{"compound": "ordered Ge0.125Si0.875C", "space_group": "Pmm2", "system": "carriers: holes", "method": "PBEsol, with HSE06's band energies", "hole DOS effective mass from the HSE06 band structure [m₀]": 1.76}